DFT results

CrVO₃ (P1̄); r²SCAN+U; net spin moment 0.00 Bohr magnetons per atom
rhombohedral ferric sulfate; r²SCAN+U; net spin moment 0.00 Bohr magnetons per atom
Rb₃NpO₄(OH)₂·H₂O (P2₁/c); r2SCAN; net spin moment 0.00 Bohr magnetons per atom
Li2MgVF6 (R3); r²SCAN+U; net spin moment 0.30 Bohr magnetons per atom
V4W3Al (Pmmm); r2SCAN; net spin moment 0.00 Bohr magnetons per atom
SrLa₂ (P3̄m1); r2SCAN; net spin moment 0.00 Bohr magnetons per atom
Hf₂VPt (P4/mmm); r2SCAN; net spin moment 0.48 Bohr magnetons per atom
Sr2EuBiO6 (R-3); r2SCAN; net spin moment 0.60 Bohr magnetons per atom
Ni₂PdO₄ (Cmmm); r²SCAN+U; net spin moment 0.00 Bohr magnetons per atom
Ge3MoF9 (Cc); r²SCAN+U; net spin moment 0.23 Bohr magnetons per atom
CaLa₃Co₈P₈ (P4/mmm); r2SCAN; net spin moment 0.14 Bohr magnetons per atom
VMnRhIr (Pmmm); r2SCAN; net spin moment 0.53 Bohr magnetons per atom
LaCrReO₆ (P3̄1c); r²SCAN+U; net spin moment 0.00 Bohr magnetons per atom
Ag₂HgTcF₈ (P2/m); r2SCAN; net spin moment 0.00 Bohr magnetons per atom
Pu2BrCl3 (C2/m); r²SCAN+U; net spin moment 2.00 Bohr magnetons per atom
FeCoSi (P6₃/mmc); r2SCAN; net spin moment 1.09 Bohr magnetons per atom
LuNi₅ (P6/mmm); r2SCAN; net spin moment 0.33 Bohr magnetons per atom
CaY(BO₃)₂ (R3̄); r2SCAN; net spin moment 0.10 Bohr magnetons per atom
CaBiPuO₆ (P3̄1c); r²SCAN+U; net spin moment 0.00 Bohr magnetons per atom
ZrMnNiAl₅ (I4mm); r2SCAN; net spin moment 0.40 Bohr magnetons per atom
ZrFe₂CP (Cmcm); r2SCAN; net spin moment 0.00 Bohr magnetons per atom
Mg5CrRh6 (Immm); r2SCAN; net spin moment 0.00 Bohr magnetons per atom
Ni₃MnSe₆ (R3); r2SCAN; net spin moment 0.00 Bohr magnetons per atom
Ce₃Ga₄Cl (I4/mcm); r2SCAN; net spin moment 0.39 Bohr magnetons per atom